Computed values

Calculations on MgZnO2 (Cm) with rigid-ion Morse (force field) yield a volume of 11.8 Å³/atom.